formula, space group, case, method, remark, softest optical mode frequency at q = 0 (negative if unstable) [cm⁻¹]
Al6TeO12, R-3, -, MACE-MPA-0 (machine-learned potential), -, 220.2
β-USi2, P6/mmm, -, PET-OMat-S (machine-learned potential), -, 168.4
In5GaSb3As3, Cm, -, MACE-MPA-0 (machine-learned potential), -, 37.00
CdTaNi2, P4/mmm, -, SevenNet-l3i5 (machine-learned potential), -, 66.46
TiMoPdSi3, Amm2, -, MACE-MPA-0 (machine-learned potential), -, 108.8
SrY2F8, P4/mmm, -, PBEsol, -, 82.56
Ni3Co2, Cmmm, -, PET-OMat-S (machine-learned potential), -, -45.54
Fe3CoPt4, P4/mmm, -, EAM (force field), -, 50.30
C24H16, P21, at 4 GPa, r2SCAN+D3(BJ), -, 39.16
Co2Cu7Sn3, Imm2, -, MACE-MPA-0 (machine-learned potential), -, 75.45
CrIn12, Im-3, -, r²SCAN, not the ground state, 43.86
C2H7ClN4O5, P21/c, -, r2SCAN+D3(BJ), -, 53.41